Simulation summary

SCAN+rVV10 run on NbS2 (R-3m), -1.2% biaxial strain in the (0001) plane finished: electronic density of states near the Fermi level (within about 0.2 eV) = 0.564 states/eV per atom, ⟨v_F⟩ = 4.609 10⁵ m/s
optB88-vdW run on V2NbGe6 (C222) finished: electronic density of states near the Fermi level (within about 0.2 eV) = 0.561 states/eV per atom